Computed values

When an O atom (bonded to 1 In, 2 Ga and 1 Zn; 2.95 Å from the defect) at interstitial H (charge +1; as a hydroxyl; nearest metals Ga at 2.4 Å, Zn at 2.4 Å, Zn at 2.5 Å, Zn at 2.8 Å and Ga at 2.9 Å) in amorphous InGaZnO4 is calculated with DFT (r2SCAN) (remark: not checked against measurements; a learned potential made the glass; without the cell's charged background, about 0.2 eV higher per unit of positive charge; with the core hole its sign may differ), the ΔEB(O 1s, initial state) with respect to the pristine-film O average is 0.30 eV and the initial-state ΔBE(O 1s) vs. the same atom without the defect is -0.18 eV. When the reaction O-H* + Ru(EtCp)2 → O-Ru(EtCp)* + EtCpH (Ru(EtCp)2 = bis(ethylcyclopentadienyl)ruthenium) at a full inhibitor layer of butyl(dimethylamino)dimethylsilane (bound by SiMe2(nBu)(NMe2) + H* → SiC6H15* + C2H7N; 2.1 per nm²) on amorphous SiO2 with 4.1×10¹⁴ OH/cm² (1.45 nm² supercell) is calculated with ωB97M-V//r2SCAN+rVV10 (remark: not checked against measurements; one patch of a glass that a learned potential made; the slab has a lower form), the energy of the adsorbed products relative to the separated reactants is 1.44 eV.